Within r²SCAN+rVV10, MnS₂ [P3̄m1] is found to have a maximum local spin moment of 3.161 μB. When MnS2 (pyrite, Pa-3) is measured, the ordered moment is 5 μB (for Mn).
Within LDA, Co3Ni3Pt2 [Pmmm] (1 + 1 superlattice) is found to have an E_form of 0.0 eV atom⁻¹.